At the r²SCAN level, tetragonal (P42/nmc) HfO2 with Se on 1.56% of the anion sites (stress-free, Hf32O63Se cell) (remark: the same calculation in r2SCAN+rVV10 missed its lab check; the tetragonal cell is distorted, and is tetragonal only on average; the cell is held, and may deform if free) shows a direction-averaged clamped-strain static permittivity of 27.5, a smallest principal component of the clamped static dielectric tensor of 16.3, a middle eigenvalue of the static dielectric tensor at fixed strain of 26.6 and a maximum principal static dielectric constant, strain-clamped of 39.8.
At the r²SCAN level, monoclinic (P21/c) ZrO2 with Y on 6.25% of the cation sites and Cl on 3.12% of the anion sites (stress-free, one quasi-random Zr30Y2O62Cl2 cell) shows a direction-averaged clamped-strain static permittivity of 20.7, a smallest principal component of the clamped static dielectric tensor of 17.4, a middle eigenvalue of the static dielectric tensor at fixed strain of 21.9 and a maximum principal static dielectric constant, strain-clamped of 22.9.
According to PBEsol, ZrO₂:(Mg,Nb) in the polar Pca2₁ phase, on 6.25% and 12.5% of cation sites respectively (relaxed lattice parameters and positions (zero stress), one Zr₂₆Nb₄Mg₂O₆₄ SQS, no configurational averaging) has a direction-averaged clamped-strain static permittivity of 28.3, an ε_11^S (static, a = long axis) of 24.1, a constant-strain static dielectric constant, b-axis component of 30.9 and a clamped static relative permittivity along the polar axis c of 30.0.
At the r2SCAN+rVV10 level, polar o-HfO₂ with 6.25% of the cations replaced by Li and 4.69% of the O sites left vacant as compensation (relaxed lattice parameters and positions (zero stress), one Hf₃₀Li₂O₆₁ SQS, no configurational averaging) shows a direction-averaged clamped-strain static permittivity of 23.7, an ε_11^S (static, a = long axis) of 19.5, a constant-strain static dielectric constant, b-axis component of 23.1 and a clamped static relative permittivity along the polar axis c of 28.4.
At the r2SCAN+rVV10 with PBEsol's Born charges and ε∞ level, a (001)-stacked superlattice of perovskite-structured SrTiO₃ and SrHfO₃ (3/1 cation-layer sequence, fully relaxed, Pc symmetry, pseudocubic axes ordered a ≤ b, 0 K single domain, strain frozen) (remark: this method missed its lab check; functionals disagree on how polar it is; the cell is polar, so this may be a frozen ferroelectric's response; its symmetry isn't settled; omits the quantum motion that keeps real SrTiO3 non-polar) shows an isotropic average of the static dielectric tensor of 103, a cross-plane static dielectric constant κ of 77.1, a static relative permittivity along the a axis of 116, a static dielectric constant along b of 116 and a static permittivity parallel to the c axis of 77.1.
At the LDA level, tetragonal (P42/nmc) Hf0.5Zr0.5O2 with La on 6.25% of the cation sites, Gd on 6.25% of the cation sites and compensating vacancies on 3.12% of the O sites (stress-free, one quasi-random Hf14Zr14La2Gd2O62 cell) (remark: the same calculation in r2SCAN+rVV10 missed its lab check; the tetragonal cell is distorted, and is tetragonal only on average) shows a direction-averaged clamped-strain static permittivity of 34.5, a smallest principal component of the clamped static dielectric tensor of 25.1, a middle eigenvalue of the static dielectric tensor at fixed strain of 32.7 and a maximum principal static dielectric constant, strain-clamped of 45.6.
At the LDA level, monoclinic (P21/c) ZrO2 with Sn on 6.25% of the cation sites (clamped to the polar phase's (111) plane at +2% biaxial strain, in its own lowest orientation, one quasi-random Zr30Sn2O64 cell) (remark: not checked against measurements) shows a direction-averaged clamped-strain static permittivity of 20.5, a static ε^S_33 in the film frame, long axis at ~55° and twofold axis at ~55° to the film normal, normal within the obtuse monoclinic angle of 21.0, an average high-frequency dielectric constant ε_∞ of 5.45, a smallest principal component of the clamped static dielectric tensor of 17.7, a middle eigenvalue of the static dielectric tensor at fixed strain of 21.4 and a maximum principal static dielectric constant, strain-clamped of 22.6.
At the LDA level, SrTiO₃ in the perovskite structure with 2 Na and 2 Ta substituting for Sr and Ti, respectively, per 8 f.u. (one SQS model, zero stress, Cm phase, pseudocubic setting a ≤ b ≤ c, monodomain state at 0 K, mechanically clamped) (remark: the same calculation in r2SCAN+rVV10 missed its lab check; a very soft mode makes the permittivity uncertain along one axis; the cell is polar, so this may be a frozen ferroelectric's response; omits the quantum motion that keeps real SrTiO3 non-polar) shows an isotropic average of the static dielectric tensor of 117, a static relative permittivity along the a axis of 95.6, a static dielectric constant along b of 127 and a static permittivity parallel to the c axis of 127.